According to r²SCAN, Mg8CuIn2 (space group #71) has a small-sphere absorption in water over the 400–700 nm range of 7.3 μm²/μm³ and a small-sphere absorption in water over the 700–1350 nm range of 2.9 μm²/μm³.